{"formula": "monoclinic YScSe2O6F2", "sg": "#6", "case": "-0.8% isotropic strain within the (010) plane", "xc": "MACE-MPA-0 (machine-learned potential)", "E_strained − E_unstrained [meV per atom]": 0.974, "average in-plane normal stress (+ tensile, − compressive) [GPa]": -1.219}
{"formula": "hexagonal vanadium nickel silicide (VNi3Si2)", "sg": "#187", "xc": "DFT-PBEsol", "heat of formation [eV/atom]": -0.35}
{"formula": "orthorhombic intermetallic MnCo4Al2Cd", "sg": "#47", "xc": "PBEsol+SOC", "calculated bandgap energy [eV]": 0.00}
{"formula": "orthorhombic intermetallic RuRhNiAg", "sg": "#35", "case": "at the lattice parameters of RuRhNiCu", "xc": "DFT-PBEsol", "mean nearest-neighbour distance [Å]": 2.431, "mean Ag-site bond distance (CN = 10) [Å]": 2.627}
{"formula": "Mn3Co4Sn2", "sg": "P-3m1", "xc": "DFT-PBEsol", "magnetic moment per atom [μ_B/atom]": 1.44}
{"formula": "C10H6S2", "sg": "P-1", "case": "at 1 GPa", "xc": "r²SCAN+D3(BJ)", "electron band mass [m₀]": 1.32}
{"formula": "Hf5MnCo4", "sg": "P4/mmm", "xc": "PBEsol+DMFT", "max. long-lived d moment (PM state) [μB]": 0.534, "max. instantaneous d moment [μB]": 1.813, "mass enhancement m*/m": 1.712}
{"formula": "orthorhombic intermetallic Fe3Co", "sg": "#71", "case": "+4.5% isotropic strain within the (010) plane", "xc": "MEAM (force field)", "cell volume per atom [Å^3/atom]": 12.3}
{"formula": "cubic intermetallic ZnSnBi2", "sg": "#225", "xc": "DFT-r2SCAN", "heat of formation [eV/atom]": 0.31}
{"formula": "hexagonal Sn4SiC3", "sg": "#187", "xc": "r²SCAN+rVV10", "cell volume per atom [Å^3/atom]": 20.4}
{"formula": "Ge4SiC", "sg": "P3m1", "xc": "GFN1-xTB (tight binding)", "cell volume per atom [Å^3/atom]": 19.6}
{"formula": "hexagonal intermetallic Y3Pt2In3", "sg": "#189", "xc": "SevenNet-0 (machine-learned potential)", "remark": "without LO-TO splitting", "highest Γ-point phonon frequency [1/cm]": 153}
{"formula": "triclinic MgBeSnPbAs4", "sg": "#1", "xc": "TM", "remark": "doubtful: it includes the strain energy of another functional's geometry", "ΔE vs. I-4 order [meV per atom]": -7.024}
{"formula": "C10HgMn2O10", "sg": "P-1", "case": "+3% biaxial strain in the (010) plane", "xc": "RS-DDH", "calculated lowest direct band-gap energy E_dir [eV]": 5.015}
{"formula": "PbZnTe2", "sg": "R3m", "case": "+2% biaxial strain in the (0001) plane", "xc": "PET-OMat-S+D3(BJ) (machine-learned potential)", "remark": "without LO-TO splitting", "highest Γ-point phonon frequency [1/cm]": 196}
{"formula": "trigonal Pb5MgSe3Te3", "sg": "#156", "case": "-4.5% equibiaxial strain in (11-20), other strain components zero", "xc": "DFT (LDA)", "remark": "doubtful: the gap is so narrow that the bands may be crossed or inverted", "calculated lowest direct band-gap energy E_dir [eV]": 0.413}